## bare W(110) surface, reaction HfCp(NMe2)3 → C11H22HfN3* + H* (by C-H scission; HfCp(NMe2)3 = (cyclopentadienyl)tris(dimethylamido)hafnium) at a full inhibitor layer of C6H6 (bound by C6H6 → C6H5* + ½ H2; 2.7 per nm²), less one molecule per cell,, surface cell area 1.48 nm²
rev-vdW-DF2//r2SCAN+rVV10 results
remark: not checked against measurements
ETS − E(separated reactants): -0.50 eV
ΔE‡ (from the adsorbed state): 1.27 eV
transition-state destabilization by the inhibitor (positive if raised), inhibited minus uninhibited surface at their respective best sites: 2.17 eV
reaction energy from the separated reactants to the adsorbed products: -1.62 eV

## amorphous InGaO_x (In/Ga = 1/2), Ga atom (neighbours O at 1.88, 1.94, 1.94, 1.97 and 1.98 Å; nearest metal In at 3.01 Å; 3.2 Å from the defect) at interstitial H (charge +1; as a hydroxyl; nearest metals Ga at 2.3 Å, In at 2.5 Å, Ga at 2.7 Å, Ga at 2.8 Å and In at 3.1 Å)
LAK ΔSCF on r2SCAN geometries results
remark: not checked against measurements; a learned potential made the glass; without the cell's charged background, about 0.2 eV higher per unit of positive charge
Ga 2p BE shift vs. mean Ga BE of the defect-free film: -0.14 eV